Calculated properties

With HSE06, we obtain for the Zr-Mo compound Zr₅Mo in C2/m a calculated band gap of 0.00 eV.